DFT results

r2SCAN+rVV10 gives C10H10F6O in P-1 a mean electron mass of 6.80 m_e.

r2SCAN+rVV10 gives RaAt2 in Fm-3m a mean electron mass of 0.23 m_e.

r2SCAN+rVV10 predicts that C14H18Cl2CrN2 in P-1 has a mean electron mass of 3.90 m_e.

r2SCAN meta-GGA gives Ba2GaSbO6 in Fm-3m a mean electron mass of 0.19 m_e.

r2SCAN meta-GGA gives Sr2TcO3N in Cmcm a mean electron mass of 2.40 m_e.

r2SCAN+rVV10 predicts that NaTl2NbSe4 (sodium thallium niobium selenide) in I-4 has a mean electron mass of 2.10 m_e.

r2SCAN meta-GGA gives Mg2PaNpO8 in Cmmm a mean electron mass of 44.00 m_e.

r2SCAN+rVV10 predicts that C4H4Li2O6 in Cc has a mean electron mass of 4.30 m_e.